Simulation summary

- NaAlSiSe4 in I-4: rSCAN cell volume per atom 27.3 A^3/atom
- Fe₆Co in R-3m, rhombohedral, pressurized to 1.5 GPa: DFT-r2SCAN cell volume per atom 11.5 A^3/atom